a parallel MgBr2-on-SnSe2 heterobilayer sliding from the AbC AbC to the AbC BcA configuration (bottom-up stacking notation, uppercase anions, strained into a commensurate 1×1 cell) was studied in HSE06-D3(BJ) on r2SCAN+rVV10 geometries (remark: not checked against measurements), where its change in the electrostatic potential rise from the vacuum below to the vacuum above equals -17.5 mV and its reversible 2D polarisation P⊥ (half the absolute change in perpendicular dipole moment per unit area) equals 0.077 pC/m. the AcBbA BcCaB → AcBbA CaAbC slide of an α-In2Se3-type In2S3 bilayer, upper layer fourfold side down, lower fourfold side up (P = 1 GPa along the layer normal, ABC notation starting at the bottom, uppercase for anion sites) was studied in HSE06-D3(BJ) on r2SCAN+rVV10 geometries (remark: not checked against measurements; a layer's own planes slip at some shifts, so it may keep its form only by symmetry), where its change in the electrostatic potential rise from the vacuum below to the vacuum above equals -55.6 mV and its reversible 2D polarisation P⊥ (half the absolute change in perpendicular dipole moment per unit area) equals 0.246 pC/m. Within HSE06-D3(BJ) on r2SCAN+rVV10 geometries, a parallel bilayer of CdI2-type ZnBr2 on HfSe2 sliding from AbC AbC to AbC BcA stacking (bottom-up stacking notation, uppercase anions, strained into a commensurate 1×1 cell) (remark: not checked against measurements) is found to have a change in the electrostatic potential rise from the vacuum below to the vacuum above of -34.1 mV and a reversible 2D polarisation P⊥ (half the absolute change in perpendicular dipole moment per unit area) of 0.151 pC/m.